DFT results

We ran HSE12s on Pd2Ge [I4/mmm] (remark: doubtful: it includes the strain energy of another functional's geometry) and found that its relative total energy (P-62m phase taken as zero) is 137.9 meV per atom.
We ran MACE-MPA-0 (machine-learned potential) on Ti2Ge [P4/nmm] and found that its relative total energy (P-62m phase taken as zero) is 7.62 meV per atom.
We ran AM05 on AlCaCu [I4/mmm, no. 139] (remark: doubtful: it includes the strain energy of another functional's geometry) and found that its relative total energy (P-62m phase taken as zero) is 8.26 meV per atom.
We ran DFT-HSE06 on HfTiSi [Ima2] (remark: doubtful: it includes the strain energy of another functional's geometry) and found that its relative total energy (P-62m phase taken as zero) is 84.30 meV per atom.
We ran DFT-HSE06 on Ag₅Pt [P4/mmm, no. 123] (remark: doubtful: it includes the strain energy of another functional's geometry) and found that its relative total energy (P-62m phase taken as zero) is 4.11 meV per atom.
When SiTi₂ [P6₃/mmc, no. 194] is calculated with rSCAN (remark: doubtful: it includes the strain energy of another functional's geometry), the relative total energy (P-62m phase taken as zero) is 72.73 meV per atom.